A surface Mo atom (bonded to O and 10 Mo, and to C of the adsorbate; 1.2 Å below the adsorbate-free surface's top heavy atom) beside intact adsorbed CO2 on Mo(110) slab with a p(2×1) array of O adatoms in threefold-coordinated hollows (½ monolayer) (coverage 0.89 per nm²) was studied in RPBE ΔSCF on r2SCAN+rVV10 geometries, where its core-level Mo 3d5/2 binding energy (from the Fermi level, calibrated to one measured line) equals 227.86 eV and its core-level Mo 3d5/2 binding-energy shift (relative to the substrate's own line) equals -0.04 eV.